Computed values

bare Al(111) surface, ordered monolayer of the amine C10H6F17N (R-NH2 → RNH2*, R = 1H,1H,2H,2H-perfluorodecyl), 2.42 molecules per nm², 1 per cell
functional: rev-vdW-DF2
remark: not checked against measurements
bare-surface work function Φ0: 4.27 eV

bare Ir(111) surface, ordered monolayer of the alkyne C10H18 (R-C≡CH → RCC* + ½ H2, R = octyl), 3.93 molecules per nm², 1 per cell
functional: r²SCAN+rVV10 on rev-vdW-DF2 geometries
remark: not checked against measurements
bare-surface work function Φ0: 5.63 eV